Simulation summary

Q: What does r2SCAN give for a Zn atom (bonded to 4 O; 3.38 Å from the defect) at an O vacancy holding one H (charge +1; as H on metal; the missing O was bonded to 3 In; nearest metals In at 1.9 Å, In at 2.1 Å, In at 2.1 Å, Zn at 3.2 Å and Zn at 3.4 Å) in amorphous InGaZnO4 of low density (4.75 g/cm³) (remark: not checked against measurements; a learned potential made the glass; without the cell's charged background, about 0.2 eV higher per unit of positive charge; with the core hole its sign may differ)?
A: The Zn 1s binding energy shift in the initial-state approximation, relative to the Zn mean in the pristine film is 0.27 eV and the initial-state Zn 1s core-level binding energy shift relative to the same atom in the defect-free structure is -0.11 eV.